First-principles data

| formula | case | theory | remark | result |
|---|---|---|---|---|
| amorphous oxide of In and Zn in the atomic ratio 1:2 | In atom (neighbours O at 2.06, 2.08, 2.14, 2.19 and 2.20 Å; nearest metal In at 3.19 Å; 2.48 Å from the defect) at interstitial H (charge 0; as H on metal; nearest metals Zn at 1.7 Å, In at 2.1 Å, In at 2.5 Å, Zn at 2.9 Å and Zn at 3.0 Å) | LAK on r²SCAN geometries | a learned potential made the glass; the structure isn't a minimum in HSE06; this form is never the stable one in HSE06 | net s spin on the atom (in its PAW sphere) -0.002 electrons; net p spin on the atom (in its PAW sphere) -0.002 electrons; net d spin on the atom (in its PAW sphere) 0.001 electrons |
| amorphous In-Ga-Zn oxide (In:Ga:Zn = 2:3:1) | Ga atom (neighbours O at 1.80, 1.85, 1.90 and 1.92 Å; nearest metal Ga at 2.65 Å; 1.84 Å from the defect) at an O vacancy (charge +1; the missing O was bonded to 2 Ga and 1 Zn; nearest metals Ga at 1.8 Å, Zn at 2.1 Å, Ga at 2.2 Å, Zn at 2.8 Å and Ga at 3.2 Å) | r2SCAN | a learned potential made the glass; it may ionize in a larger cell; this form is never the stable one in HSE06 | net s spin on the atom (in its PAW sphere) 0.004 electrons; net p spin on the atom (in its PAW sphere) 0.003 electrons; net d spin on the atom (in its PAW sphere) 0.002 electrons |
| amorphous InGaZnO4 of low density (5.53 g/cm³) | In atom (neighbours O at 2.07, 2.09, 2.28, 2.37 and 2.37 Å; nearest metal Zn at 3.14 Å; 2.11 Å from the defect) with the most spin in its sphere at an O vacancy (charge +1; the missing O was bonded to 2 In and 1 Zn; nearest metals In at 2.1 Å, In at 2.1 Å, Zn at 2.7 Å, Zn at 3.6 Å and Zn at 3.7 Å) | HSE06 on r²SCAN geometries | a learned potential made the glass; it may ionize in a larger cell; this form is never the stable one in HSE06 | net s spin on the atom (in its PAW sphere) 0.094 electrons; net p spin on the atom (in its PAW sphere) 0.046 electrons; net d spin on the atom (in its PAW sphere) 0.005 electrons |
| amorphous indium gallium zinc oxide with an atomic ratio of In:Ga:Zn = 5:1:6 | Zn atom (neighbours O at 1.90, 1.93 and 1.96 Å; nearest metal Zn at 2.97 Å; 1.92 Å from the defect) with the most spin in its sphere at an O vacancy (charge +1; the missing O was bonded to 4 Zn; nearest metals Zn at 1.8 Å, Zn at 1.8 Å, Zn at 1.9 Å, Zn at 2.1 Å and Ga at 3.4 Å) | HSE06 on r²SCAN geometries | a learned potential made the glass; it may ionize in a larger cell; this form is never the stable one in HSE06 | net s spin on the atom (in its PAW sphere) 0.036 electrons; net p spin on the atom (in its PAW sphere) 0.041 electrons; net d spin on the atom (in its PAW sphere) 0.011 electrons |
| amorphous indium gallium zinc oxide with an atomic ratio of In:Ga:Zn = 2:1:2 | H atom (neighbours Zn at 1.79 Å (which has 3 O), In at 1.96 Å (4 O), In at 2.42 Å (5 O); nearest O at 2.84 and 2.85 Å) at an O vacancy holding two H (charge +1; as two H on metals; the missing O was bonded to 3 In and 1 Zn; nearest metals In at 2.0 Å, Zn at 2.1 Å, In at 2.3 Å, In at 2.5 Å and Zn at 3.6 Å) | LAK on r²SCAN geometries | a learned potential made the glass; the structure isn't a minimum in HSE06; this form is never the stable one in HSE06 | net s spin on the atom (in its PAW sphere) 0.020 electrons |
| amorphous indium gallium zinc oxide with an atomic ratio of In:Ga:Zn = 1:4:1 | O atom (neighbours Ga at 1.84 Å (which has 4 O), Ga at 1.86 Å (4 O), Zn at 2.08 Å (5 O); 2.91 Å from the defect) at an O vacancy (charge +1; the missing O was bonded to 3 Ga and 1 Zn; nearest metals Ga at 1.7 Å, Ga at 2.0 Å, Ga at 2.4 Å, Zn at 2.6 Å and Ga at 3.6 Å) | LAK on r²SCAN geometries | a learned potential made the glass; this form is never the stable one in HSE06 | net s spin on the atom (in its PAW sphere) 0.004 electrons; net p spin on the atom (in its PAW sphere) 0.054 electrons |
| amorphous oxide of Ga and Zn in the atomic ratio 1:5 | Zn atom (neighbours O at 1.92, 1.96 and 1.98 Å; nearest metal Zn at 2.64 Å; 2.08 Å from the defect) at an O vacancy (charge +1; the missing O was bonded to 4 Zn; nearest metals Zn at 1.7 Å, Zn at 1.9 Å, Zn at 2.1 Å, Zn at 2.5 Å and Zn at 3.4 Å) | r2SCAN | a learned potential made the glass; this form is never the stable one in HSE06 | net s spin on the atom (in its PAW sphere) 0.027 electrons; net p spin on the atom (in its PAW sphere) 0.043 electrons; net d spin on the atom (in its PAW sphere) 0.011 electrons |
| amorphous oxide of Ga and Zn in the atomic ratio 1:2 | O atom (neighbours Zn at 1.93 Å (which has 4 O), Zn at 1.97 Å (4 O), Ga at 1.99 Å (3 O), Zn at 2.28 Å (5 O); 2.59 Å from the defect) at an O vacancy (charge +1; the missing O was bonded to 1 Ga and 2 Zn; nearest metals Ga at 1.7 Å, Zn at 2.0 Å, Zn at 2.3 Å, Ga at 3.2 Å and Ga at 3.5 Å) | LAK on r²SCAN geometries | a learned potential made the glass; this form is never the stable one in HSE06 | net s spin on the atom (in its PAW sphere) 0.007 electrons; net p spin on the atom (in its PAW sphere) 0.064 electrons |
| amorphous indium gallium zinc oxide with an atomic ratio of In:Ga:Zn = 1:3:6 | O atom (neighbours Zn at 1.90 Å (which has 3 O), Ga at 1.92 Å (4 O), Zn at 2.02 Å (4 O); 2.32 Å from the defect) at an O vacancy (charge +1; the missing O was bonded to 1 Ga and 3 Zn; nearest metals Ga at 1.6 Å, Zn at 2.0 Å, Zn at 2.0 Å, Zn at 2.6 Å and Zn at 3.5 Å) | r2SCAN | a learned potential made the glass; this form is never the stable one in HSE06 | net s spin on the atom (in its PAW sphere) 0.006 electrons; net p spin on the atom (in its PAW sphere) 0.055 electrons |
| amorphous oxide of In and Zn in the atomic ratio 2:1 | O atom (neighbours In at 2.16 Å (which has 4 O), In at 2.23 Å (6 O), In at 2.32 Å (6 O), In at 2.34 Å (6 O); 4.51 Å from the defect) at an O vacancy holding one H (charge 0; as H on metal; the missing O was bonded to 4 In; nearest metals In at 2.0 Å, In at 2.2 Å, In at 2.2 Å, In at 2.7 Å and Zn at 3.6 Å) | HSE06 on r²SCAN geometries | a learned potential made the glass; it may ionize in a larger cell; this form is never the stable one in HSE06 | net s spin on the atom (in its PAW sphere) 0.008 electrons; net p spin on the atom (in its PAW sphere) 0.071 electrons |
| Ga2O3 in the amorphous phase | Ga atom (neighbours O at 1.86, 1.87, 1.97 and 2.01 Å; H at 1.69 Å; nearest metal Ga at 2.94 Å; 1.69 Å from the defect) at an O vacancy holding one H (charge 0; as H on metal; the missing O was bonded to 3 Ga; nearest metals Ga at 1.6 Å, Ga at 2.0 Å, Ga at 2.1 Å, Ga at 3.3 Å and Ga at 3.4 Å) | r2SCAN | a learned potential made the glass; this form is never the stable one in HSE06 | net s spin on the atom (in its PAW sphere) 0.040 electrons; net p spin on the atom (in its PAW sphere) 0.044 electrons; net d spin on the atom (in its PAW sphere) 0.008 electrons |
| amorphous indium gallium zinc oxide with an atomic ratio of In:Ga:Zn = 2:1:1 | O atom (neighbours Zn at 1.94 Å (which has 4 O), Zn at 1.97 Å (4 O), In at 2.19 Å (5 O), In at 2.32 Å (6 O); 2.53 Å from the defect) at an O vacancy holding two H (charge +1; as two H on metals; the missing O was bonded to 1 In, 1 Ga and 2 Zn; nearest metals In at 1.8 Å, Zn at 2.2 Å, Zn at 2.2 Å, Ga at 2.3 Å and Zn at 3.5 Å) | HSE06 on r²SCAN geometries | a learned potential made the glass; the structure isn't a minimum in HSE06; this form is never the stable one in HSE06 | net s spin on the atom (in its PAW sphere) 0.004 electrons; net p spin on the atom (in its PAW sphere) 0.129 electrons |
| amorphous In-Ga oxide (In:Ga = 1:1) | In atom (neighbours O at 2.09, 2.21, 2.25, 2.33 and 2.35 Å; nearest metal Ga at 3.15 Å; 2.07 Å from the defect) with the most spin in its sphere at an O vacancy (charge +1; the missing O was bonded to 3 In; nearest metals In at 2.0 Å, In at 2.1 Å, In at 2.5 Å, Ga at 3.4 Å and In at 3.4 Å) | LAK on r²SCAN geometries | a learned potential made the glass; this form is never the stable one in HSE06 | net s spin on the atom (in its PAW sphere) 0.137 electrons; net p spin on the atom (in its PAW sphere) 0.089 electrons; net d spin on the atom (in its PAW sphere) 0.001 electrons |
| amorphous oxide of In and Ga in the atomic ratio 1:2 | H atom (neighbours Ga at 1.58 Å (which has 3 O); nearest O at 2.69 and 2.75 Å) at an O vacancy holding one H (charge 0; as H on metal; the missing O was bonded to 2 Ga; nearest metals Ga at 1.6 Å, Ga at 1.9 Å, Ga at 2.6 Å, In at 3.2 Å and Ga at 3.5 Å) | LAK on r²SCAN geometries | a learned potential made the glass; it may ionize in a larger cell; this form is never the stable one in HSE06 | net s spin on the atom (in its PAW sphere) 0.041 electrons |
| amorphous In-Ga oxide (In:Ga = 1:5) | In atom (neighbours O at 2.09, 2.12, 2.17 and 2.44 Å; nearest metal Ga at 2.96 Å; 4.09 Å from the defect) with the most spin in its sphere at an O vacancy holding one H (charge 0; as H on metal; the missing O was bonded to 3 Ga; nearest metals Ga at 1.8 Å, Ga at 1.9 Å, Ga at 2.2 Å, Ga at 3.3 Å and In at 3.9 Å) | HSE06 on r²SCAN geometries | a learned potential made the glass; the structure isn't a minimum in HSE06; this form is never the stable one in HSE06 | net s spin on the atom (in its PAW sphere) 0.196 electrons; net p spin on the atom (in its PAW sphere) 0.082 electrons; net d spin on the atom (in its PAW sphere) 0.010 electrons |
| amorphous indium gallium zinc oxide with an atomic ratio of In:Ga:Zn = 1:3:2 | O atom (neighbours Ga at 1.95 Å (which has 4 O), Zn at 2.01 Å (4 O), Zn at 2.11 Å (4 O), In at 2.21 Å (6 O); 2.56 Å from the defect) at interstitial H (charge 0; as H on metal; nearest metals Zn at 1.6 Å, Ga at 2.5 Å, Zn at 2.8 Å, Ga at 3.0 Å and In at 3.2 Å) | LAK on r²SCAN geometries | a learned potential made the glass; the structure isn't a minimum in HSE06; this form is never the stable one in HSE06 | net s spin on the atom (in its PAW sphere) 0.007 electrons; net p spin on the atom (in its PAW sphere) 0.132 electrons |